First-principles data

When rhombohedral KCeIn<sub>2</sub>Br<sub>6</sub> (space group R3, No. 146) is calculated with r2SCAN+U, the nearest-neighbour Ce–Br distance is 2.91 Å, the nearest-neighbour K–Br distance is 3.22 Å and the nearest-neighbour In–Br distance is 3.23 Å.
We ran r2SCAN+rVV10 on KLiTlI3 (space group P21/m) and found that its nearest-neighbour Li–I distance is 2.69 Å, its nearest-neighbour Tl–I distance is 3.34 Å and its nearest-neighbour K–I distance is 3.47 Å.
When tetragonal Mg<sub>3</sub>Rh<sub>4</sub>Ga (space group P4/mmm, No. 123) is calculated with DFT-r2SCAN, the nearest-neighbour Mg–Rh distance is 2.62 Å and the nearest-neighbour Rh–Ga distance is 2.62 Å.
We ran DFT-r2SCAN on orthorhombic CaAg<sub>2</sub>Sb<sub>2</sub> (space group Cmcm, No. 63) and found that its nearest-neighbour Ag–Sb distance is 2.80 Å, its nearest-neighbour Sb–Sb distance is 3.12 Å and its nearest-neighbour Ca–Sb distance is 3.28 Å.